Calculated properties

Formula & Space group & Method & Electron effective mass m* [m_0] & observed \\
\hline
chalcopyrite lithium indium selenide & - & r2SCAN+rVV10 & 0.26 & - \\
triclinic TlHg₂MnCl₈ & P1̄, no. 2 & r2SCAN+U+rVV10 & 10.00 & - \\
tetragonal KMnSb & P4/nmm, no. 129 & r2SCAN+rVV10 & 1.40 & - \\
monoclinic Na₂NpMoO₆ & P2₁/c, no. 14 & r2SCAN meta-GGA & 1.00 & - \\
monoclinic SrAg₂GeF₈ & P2/m, no. 10 & r2SCAN meta-GGA & 0.55 & - \\
orthorhombic FrEuI₃ & Cmcm, no. 63 & r2SCAN+rVV10 & 0.61 & - \\
monoclinic ordered RbLiPS₃ & C2/m, no. 12 & r2SCAN+rVV10 & 0.66 & - \\
orthorhombic Gd₄GaSbS₉ & Aea2, no. 41 & r2SCAN meta-GGA & 6.30 & - \\
triclinic C₂₄H₁₄F₁₂N₄O₈Rh₂ & P1̄, no. 2 & r2SCAN+rVV10 & 1.60 & - \\
cubic TmNiBi & F4̄3m, no. 216 & r2SCAN meta-GGA & 0.58 & - \\
monoclinic C₃H₅N₂O₄PZn & P2₁/c, no. 14 & r2SCAN+rVV10 & 3.40 & - \\
triclinic Ag₂HF₃ & P1̄, no. 2 & r2SCAN meta-GGA & 0.54 & - \\
MnAlO(PO4) & P21/c & r2SCAN+U & 0.53 & - \\
rhombohedral ThMgIr₂H₆ & R3̄m, no. 166 & r2SCAN meta-GGA & 0.71 & - \\
triclinic Ag₂PbPuBr₈ & P1̄, no. 2 & r2SCAN+rVV10 & 29.00 & - \\
monoclinic C₈H₂₀Cl₃NPd & C2/m, no. 12 & r2SCAN+rVV10 & 20.00 & - \\
monoclinic RbKVSe₂S & C2/m, no. 12 & r2SCAN+rVV10 & 2.30 & - \\
NaHgBr3 & P-1 & r2SCAN+rVV10 & 0.41 & - \\
hexagonal SrO (strontia) & P6₃/mmc, no. 194 & r2SCAN meta-GGA & 0.42 & SrO (Fm-3m): electron mass = 0.77 m_e (polaron, Hall mobility) \\
orthorhombic BaAuScTe₃ & Pnma, no. 62 & r2SCAN+rVV10 & 0.81 & - \\
monoclinic CaSeO₃ (calcium selenite) & P2₁/c, no. 14 & r2SCAN+rVV10 & 2.30 & - \\
MnSb4O6Cl2 & P212121 & r2SCAN+U & 1.30 & - \\
K2InNpBr8 & P2/m & r2SCAN+rVV10 & 0.85 & - \\
monoclinic InPuBr₄ & C2/c, no. 15 & r2SCAN+rVV10 & 21.00 & - \\
triclinic C₁₃H₁₆AgClN₂ & P1̄, no. 2 & r2SCAN+rVV10 & 8.60 & - \\
trigonal SrSn(SO₄)₂ & P3̄, no. 147 & r2SCAN meta-GGA & 1.80 & - \\
monoclinic NiSnSbO₆ & C2/c, no. 15 & r2SCAN+U & 7.60 & - \\
La2CuScSe5 & Cmc21 & r2SCAN meta-GGA & 1.30 & - \\
orthorhombic ordered Hg₀.₅Cd₀.₅S & Pmn2₁, no. 31 & r2SCAN+rVV10 & 0.10 & - \\
monoclinic Sr₃CoRhO₆ & C2/c, no. 15 & r2SCAN+U & 27.00 & - \\
monoclinic Na₂CuHgF₆ & P2₁/c, no. 14 & r2SCAN meta-GGA & 6.70 & - \\
tetragonal AgScTe₂ & P4̄2₁m, no. 113 & r2SCAN+rVV10 & 1.00 & - \\